DFT results

Q: What does rev-vdW-DF2 give for the reaction Al(N(CH3)2)3* + CuCl* → Al(N(CH3)2)3Cl* + Cu* on Al/Cu-terminated η2-CuAl(001) (axes b < c < a)?
A: The Cu-Cl distance in the transition state (breaking bond) is 3.46 Å, the Al-Cl distance in the transition state (forming bond) is 2.42 Å, the magnitude of the transition state's imaginary frequency (rigid slab) is 57 cm-1, the net Bader charge on the adsorbate in the transition state is -1.79 e and the zero-point correction to the forward barrier is 0.02 eV.